When PtSbAs (P21/c) is calculated with r2SCAN meta-GGA, the plasma energy ħω_p is 2.42 eV, the square root of the mean-square Fermi velocity is 5.79 ×10⁵ m/s, the ρ·λ is 51.5 ×10⁻¹⁶ Ω m², the minimum plasma frequency is 2.21 eV, the ħω_p (max) is 2.67 eV and the electrical resistivity times electron mean free path (ρ·λ) for transport along the best axis is 44.0 ×10⁻¹⁶ Ω m². When Al3 C8 V12 (P6_3/mcm, #193) is calculated with r2SCAN meta-GGA, the plasma energy ħω_p is 2.74 eV, the square root of the mean-square Fermi velocity is 2.60 ×10⁵ m/s, the ρ·λ is 18.7 ×10⁻¹⁶ Ω m², the minimum plasma frequency is 1.12 eV, the ħω_p (max) is 3.26 eV and the electrical resistivity times electron mean free path (ρ·λ) for transport along the best axis is 13.5 ×10⁻¹⁶ Ω m². We ran r2SCAN meta-GGA on Nb14WIn (P4/mmm) and found that its plasma energy ħω_p is 4.85 eV, its square root of the mean-square Fermi velocity is 3.73 ×10⁵ m/s, its ρ·λ is 8.68 ×10⁻¹⁶ Ω m², its minimum plasma frequency is 4.80 eV, its ħω_p (max) is 4.95 eV and its electrical resistivity times electron mean free path (ρ·λ) for transport along the best axis is 8.20 ×10⁻¹⁶ Ω m². When Nd2Fe15Co2 (R-3m) is calculated with r2SCAN meta-GGA, the plasma energy ħω_p is 3.35 eV, the square root of the mean-square Fermi velocity is 3.07 ×10⁵ m/s, the ρ·λ is 17.8 ×10⁻¹⁶ Ω m², the minimum plasma frequency is 3.32 eV, the ħω_p (max) is 3.41 eV and the electrical resistivity times electron mean free path (ρ·λ) for transport along the best axis is 15.9 ×10⁻¹⁶ Ω m². When K3 P2 Pd3 (R-3m, #166) is calculated with r2SCAN meta-GGA, the plasma energy ħω_p is 1.93 eV, the square root of the mean-square Fermi velocity is 2.73 ×10⁵ m/s, the ρ·λ is 38.1 ×10⁻¹⁶ Ω m², the minimum plasma frequency is 1.88 eV, the ħω_p (max) is 1.95 eV and the electrical resistivity times electron mean free path (ρ·λ) for transport along the best axis is 35.0 ×10⁻¹⁶ Ω m². We ran r2SCAN meta-GGA on Au1 Ba8 Pt4 (Cm, #8) and found that its plasma energy ħω_p is 1.29 eV, its square root of the mean-square Fermi velocity is 2.55 ×10⁵ m/s, its ρ·λ is 80.8 ×10⁻¹⁶ Ω m², its minimum plasma frequency is 1.04 eV, its ħω_p (max) is 1.48 eV and its electrical resistivity times electron mean free path (ρ·λ) for transport along the best axis is 63.4 ×10⁻¹⁶ Ω m². We ran r2SCAN meta-GGA on Ta3NbOs2 (Cmmm) and found that its plasma energy ħω_p is 4.22 eV, its square root of the mean-square Fermi velocity is 6.23 ×10⁵ m/s, its ρ·λ is 18.4 ×10⁻¹⁶ Ω m², its minimum plasma frequency is 3.86 eV, its ħω_p (max) is 4.43 eV and its electrical resistivity times electron mean free path (ρ·λ) for transport along the best axis is 16.3 ×10⁻¹⁶ Ω m². We ran r2SCAN meta-GGA on TaCo (P63/mmc) and found that its plasma energy ħω_p is 2.85 eV, its square root of the mean-square Fermi velocity is 2.32 ×10⁵ m/s, its ρ·λ is 15.8 ×10⁻¹⁶ Ω m², its minimum plasma frequency is 2.52 eV, its ħω_p (max) is 3.42 eV and its electrical resistivity times electron mean free path (ρ·λ) for transport along the best axis is 11.3 ×10⁻¹⁶ Ω m². When Ce2YbPdPt2Sn3 (Amm2) is calculated with r2SCAN meta-GGA, the plasma energy ħω_p is 1.56 eV, the square root of the mean-square Fermi velocity is 1.35 ×10⁵ m/s, the ρ·λ is 38.0 ×10⁻¹⁶ Ω m², the minimum plasma frequency is 1.23 eV, the ħω_p (max) is 1.92 eV and the electrical resistivity times electron mean free path (ρ·λ) for transport along the best axis is 27.1 ×10⁻¹⁶ Ω m². When Co1 La1 Mn1 O7 Sr2 (Cm, #8) is calculated with r2SCAN+U, the plasma energy ħω_p is 2.16 eV, the square root of the mean-square Fermi velocity is 4.28 ×10⁵ m/s, the ρ·λ is 48.3 ×10⁻¹⁶ Ω m², the minimum plasma frequency is 0.52 eV, the ħω_p (max) is 2.63 eV and the electrical resistivity times electron mean free path (ρ·λ) for transport along the best axis is 32.7 ×10⁻¹⁶ Ω m². When Mg1 Pd7 Sb2 (I4/mmm, #139) is calculated with r2SCAN meta-GGA, the plasma energy ħω_p is 4.82 eV, the square root of the mean-square Fermi velocity is 7.45 ×10⁵ m/s, the ρ·λ is 16.9 ×10⁻¹⁶ Ω m², the minimum plasma frequency is 4.64 eV, the ħω_p (max) is 5.17 eV and the electrical resistivity times electron mean free path (ρ·λ) for transport along the best axis is 15.1 ×10⁻¹⁶ Ω m². We ran r2SCAN meta-GGA on TiMn3Ir2Al2 (P-4m2) and found that its plasma energy ħω_p is 2.23 eV, its square root of the mean-square Fermi velocity is 2.44 ×10⁵ m/s, its ρ·λ is 27.2 ×10⁻¹⁶ Ω m², its minimum plasma frequency is 0.88 eV, its ħω_p (max) is 2.66 eV and its electrical resistivity times electron mean free path (ρ·λ) for transport along the best axis is 19.5 ×10⁻¹⁶ Ω m². When Ga1 Gd3 O1 (Pm-3m, #221) is calculated with r2SCAN meta-GGA, the plasma energy ħω_p is 2.30 eV, the square root of the mean-square Fermi velocity is 3.18 ×10⁵ m/s and the ρ·λ is 31.7 ×10⁻¹⁶ Ω m². We ran r2SCAN+U on Fe1 O6 Sr2 Ti1 (Fm-3m, #225) and found that its plasma energy ħω_p is 2.70 eV, its square root of the mean-square Fermi velocity is 5.02 ×10⁵ m/s and its ρ·λ is 34.4 ×10⁻¹⁶ Ω m². When Ga1 Sn3 Zr5 (P6_3/mcm, #193) is calculated with r2SCAN meta-GGA, the plasma energy ħω_p is 2.61 eV, the square root of the mean-square Fermi velocity is 2.97 ×10⁵ m/s, the ρ·λ is 23.8 ×10⁻¹⁶ Ω m², the minimum plasma frequency is 1.99 eV, the ħω_p (max) is 3.54 eV and the electrical resistivity times electron mean free path (ρ·λ) for transport along the best axis is 14.6 ×10⁻¹⁶ Ω m². We ran r2SCAN meta-GGA on Ag4 La1 Mg8 (I4/mmm, #139) and found that its plasma energy ħω_p is 4.20 eV, its square root of the mean-square Fermi velocity is 5.06 ×10⁵ m/s, its ρ·λ is 15.7 ×10⁻¹⁶ Ω m², its minimum plasma frequency is 3.99 eV, its ħω_p (max) is 4.58 eV and its electrical resistivity times electron mean free path (ρ·λ) for transport along the best axis is 14.7 ×10⁻¹⁶ Ω m². We ran r2SCAN meta-GGA on Au4 La5 Zn1 (P4/mmm, #123) and found that its plasma energy ħω_p is 4.49 eV, its square root of the mean-square Fermi velocity is 5.22 ×10⁵ m/s, its ρ·λ is 14.2 ×10⁻¹⁶ Ω m², its minimum plasma frequency is 3.78 eV, its ħω_p (max) is 4.80 eV and its electrical resistivity times electron mean free path (ρ·λ) for transport along the best axis is 12.6 ×10⁻¹⁶ Ω m². We ran r2SCAN meta-GGA on Ca3Cr3N5 (P-1) and found that its plasma energy ħω_p is 0.80 eV, its square root of the mean-square Fermi velocity is 1.23 ×10⁵ m/s, its ρ·λ is 108 ×10⁻¹⁶ Ω m², its minimum plasma frequency is 0.49 eV, its ħω_p (max) is 1.11 eV and its electrical resistivity times electron mean free path (ρ·λ) for transport along the best axis is 60.8 ×10⁻¹⁶ Ω m². We ran r2SCAN meta-GGA on Ge5 Se1 Y8 (I-4, #82) and found that its plasma energy ħω_p is 1.58 eV, its square root of the mean-square Fermi velocity is 2.05 ×10⁵ m/s, its ρ·λ is 42.5 ×10⁻¹⁶ Ω m², its minimum plasma frequency is 1.51 eV, its ħω_p (max) is 1.71 eV and its electrical resistivity times electron mean free path (ρ·λ) for transport along the best axis is 36.9 ×10⁻¹⁶ Ω m². We ran r2SCAN meta-GGA on In8 Rh1 Y2 (P4/mmm, #123) and found that its plasma energy ħω_p is 4.80 eV, its square root of the mean-square Fermi velocity is 7.71 ×10⁵ m/s, its ρ·λ is 17.3 ×10⁻¹⁶ Ω m², its minimum plasma frequency is 3.57 eV, its ħω_p (max) is 5.31 eV and its electrical resistivity times electron mean free path (ρ·λ) for transport along the best axis is 14.4 ×10⁻¹⁶ Ω m². When Nb4 Sn2 V1 (R-3m, #166) is calculated with r2SCAN meta-GGA, the plasma energy ħω_p is 2.68 eV, the square root of the mean-square Fermi velocity is 3.04 ×10⁵ m/s, the ρ·λ is 22.4 ×10⁻¹⁶ Ω m², the minimum plasma frequency is 2.38 eV, the ħω_p (max) is 2.82 eV and the electrical resistivity times electron mean free path (ρ·λ) for transport along the best axis is 19.6 ×10⁻¹⁶ Ω m². We ran r2SCAN meta-GGA on Si2 V3 W3 (R32, #155) and found that its plasma energy ħω_p is 3.32 eV, its square root of the mean-square Fermi velocity is 3.95 ×10⁵ m/s, its ρ·λ is 18.0 ×10⁻¹⁶ Ω m², its minimum plasma frequency is 3.29 eV, its ħω_p (max) is 3.38 eV and its electrical resistivity times electron mean free path (ρ·λ) for transport along the best axis is 17.6 ×10⁻¹⁶ Ω m². We ran r2SCAN meta-GGA on Mo1 Sn1 Ti2 (P4/mmm, #123) and found that its plasma energy ħω_p is 3.30 eV, its square root of the mean-square Fermi velocity is 3.87 ×10⁵ m/s, its ρ·λ is 18.8 ×10⁻¹⁶ Ω m², its minimum plasma frequency is 3.10 eV, its ħω_p (max) is 3.67 eV and its electrical resistivity times electron mean free path (ρ·λ) for transport along the best axis is 16.5 ×10⁻¹⁶ Ω m². We ran r2SCAN meta-GGA on P2 Pt7 Y1 (I4/mmm, #139) and found that its plasma energy ħω_p is 4.20 eV, its square root of the mean-square Fermi velocity is 5.74 ×10⁵ m/s, its ρ·λ is 19.8 ×10⁻¹⁶ Ω m², its minimum plasma frequency is 4.16 eV, its ħω_p (max) is 4.28 eV and its electrical resistivity times electron mean free path (ρ·λ) for transport along the best axis is 19.3 ×10⁻¹⁶ Ω m².